MoNi3 (space group Pmmm) was studied in GAM, where its electronic density of states near the Fermi level (within about 0.2 eV) equals 1.148 states/eV per atom, its mean Fermi velocity ⟨vF⟩ equals 2.556 10⁵ m/s and its E − E(Pmmn) equals 72.92 meV per atom.
O1-nickel(IV) oxide (space group P-3m1) (+1.5% uniaxial strain along [0001]) was studied in HSE06+D3, where its unit-cell parameter a equals 2.759 Å, its mass density equals 4.904 g cm⁻³, its mean nearest-neighbour (NN) spacing equals 1.846 Å, its minimum first-shell distance around O equals 1.846 Å and its longest O bond length in the first coordination shell equals 1.846 Å.
Within HSE06, TaW5Cr (space group Fmm2) is found to have a calculated band gap of 0.0 eV.
Within PET-MAD-S 1.6 (machine-learned potential), In6AlP2Sb5 (space group R3m) is found to have a lowest zone-center optical phonon frequency (negative if imaginary) of 21.95 1/cm.
Within PBEsol+SOC, IrPd2 (space group I4/mmm) (at 4 GPa) is found to have an electronic density of states near the Fermi level (within about 0.2 eV) of 1.661 states/eV per atom and a mean Fermi velocity ⟨vF⟩ of 2.901 10⁵ m/s.
Within PBEsol, TaCr4Al3 (space group P4/mmm) is found to have a lowest zone-center optical phonon frequency (negative if imaginary) of 104.3 1/cm.
TbYIn2Al4 (space group P4/mmm) was studied in PBEsol, where its incompressibility equals 74 GPa.
Nb3TeI7 (space group P3m1) (+1.6% uniaxial strain along [11-20], other dimensions held) was studied in r2SCAN+D3(BJ), where its electron effective mass m* equals 0.98 m0.
InGaMgSe4 (space group R3m) was studied in SevenNet-l3i5 (machine-learned potential), where its lowest zone-center optical phonon frequency (negative if imaginary) equals 27.34 1/cm.
Within PET-MAD-S 1.6 (machine-learned potential), YScIn6 (space group P4/mmm) is found to have a VRH shear modulus G of 23.89 GPa, a Young's modulus (Voigt–Reuss–Hill average) of 62.64 GPa, an elastic constant C11 of 81.38 GPa, an elastic constant C12 of 41.48 GPa, an elastic constant C13 of 42.39 GPa and an elastic constant C33 of 81.56 GPa.
Hg3S2Se (space group R3m) was studied in MACE-MPA-0 (machine-learned potential), where its formation energy from the elements equals -0.2 eV atom⁻¹.
Within PET-OMat-S+D3(BJ) (machine-learned potential), ScBi3Se4Te2 (space group Cm) (remark: without LO-TO splitting) is found to have an ω_max(Γ) of 222 1/cm.
ferric orthophosphate (FePO4) (space group I41/a) (at 6 GPa) was studied in rev-vdW-DF2+U, where its net spin moment equals 0.8 Bohr magnetons per atom.
Within vdW-DF-C09, RbTiSe2 (space group C2/c) (remark: doubtful: it includes the strain energy of another functional's geometry) is found to have a formation energy from the elements of -1.3 eV atom⁻¹.
Within r²SCAN, Al8P5Bi3 (space group Amm2) is found to have a hole effective mass mh* harmonically averaged over directions of 0.283 m0, a VRH shear modulus G of 38.98 GPa, a Young's modulus (Voigt–Reuss–Hill average) of 98.43 GPa, an isotropic Poisson ratio (VRH) of 0.263 and an aggregate compressional wave velocity VP of 5.331 km s⁻¹.
Within r²SCAN, Ta2CrGe3C6 (space group P3m1) (on the lattice of Ta2TiGe3C6) is found to have an incompressibility of 166 GPa.